{"compound": "orthorhombic chromium selenide bromide", "space_group": "Pmmn, no. 59", "system": "double counting: following, kelvin: 600", "method": "PBEsol+DMFT at 600 K, paramagnetic", "charge gap of the paramagnetic DMFT solution [eV]": 0.8, "max. long-lived local moment mz (DMFT, PM phase) [μ_B]": 3.2, "maximum DMFT instantaneous local moment √⟨m_z²⟩ [μ_B]": 3.41}